{"formula": "monoclinic ZrHf2TiO8", "sg": "#6", "xc": "DFT-PBE", "enthalpy of mixing ΔH_mix from the Pm end members ZrTi3O8 and ZrHf3O8 [meV atom⁻¹]": 5.256}